Computed values

DD-r2SCANH with spin-orbit coupling predicts that Th2Pa2O9 (P-3m1) has an excess of the least direct gap over the band gap by DD-r2SCANH of 0.10 eV.
r2SCAN+rVV10 predicts that Ca3AuN (Pm-3m) has a bulk modulus of 62 GPa.